Calculated properties

cubic AlP, -1% uniaxial deformation along [111] by GFN1-xTB (tight binding) → total energy per atom referenced to zero strain 0.769 meV atom⁻¹, uniaxial stress (tension positive) -1.181 GPa